Computed values

[r2SCAN+U] Li2MnNiO8Ti2 (C2/m): crystal density = 4.07 g cm⁻³, E_compound − E_competing phases = 25 meV atom⁻¹
[PBE] sodium fluoride (NaF) (I4/mcm): crystal density = 1.98 g cm⁻³, cohesion energy = 3.78 eV/atom; vs experiment: NaF (Fm-3m): density = 2.79 g/cm³ (293 K), cohesive energy = 181.8 kcal/mol (experimental atomization energy per formula unit)
[r2SCAN+rVV10] C2PdRb2 (P-3m1): crystal density = 3.87 g cm⁻³, E_compound − E_competing phases = 6 meV atom⁻¹, cohesion energy = 4.32 eV/atom
[r2SCAN] hexagonal TlNiF3 (P63/mmc): crystal density = 7.54 g cm⁻³, E_compound − E_competing phases = -8 meV atom⁻¹, cohesion energy = 4.02 eV/atom
[r2SCAN+rVV10] rubidium cadmium bromide (RbCdBr3) (Pnma): crystal density = 4.73 g cm⁻³, cohesion energy = 2.78 eV/atom; vs experiment: density = 4.68 g/cm³ (NH4CdCl3 type)
[rev-vdW-DF2] InGaS2 (P-6m2): crystal density = 4.25 g cm⁻³
[PBE] B3MoNb (Cmcm): crystal density = 7.55 g cm⁻³, E_compound − E_competing phases = -8 meV atom⁻¹, cohesion energy = 7.06 eV/atom, density of states at the Fermi level = 0.35 per eV per atom
[r2SCAN] BaSF (C2/m): crystal density = 4.57 g cm⁻³, E_compound − E_competing phases = -14 meV atom⁻¹, cohesion energy = 4.90 eV/atom